Calculated properties

harmonic transition-state theory on optB88-vdW//rev-vdW-DF2 gives Al(CH3)3* dissociation into Al(CH3)2* and CH3* on Br-precovered Mo(321) (6.3 Br/nm²) (supercell area of 1.11 nm²) (remark: the same calculation in rev-vdW-DF2 missed its lab check on clean surfaces' barriers; may be too fast, as any rise to the separated fragments isn't counted) a decadic logarithm of the reactive sticking coefficient at 300 °C in the absence of blocking by the layer of -4.4.
harmonic transition-state theory on RPBE//rev-vdW-DF2 predicts that the reaction Rh(acac)(cod)* → Rh(CH3C(O)CHC(CH2)O)(cod)* + H* on Rh(111) precovered with 5.7 CO per nm² (1.57 nm² cell, acac: acetylacetonate, cod: 1,5-cyclooctadiene) (remark: any barrier to entering the layer is left out; may be too fast, as any rise to the separated fragments isn't counted) has a decadic logarithm of the reactive sticking coefficient at 300 °C in the absence of blocking by the layer of -22.5.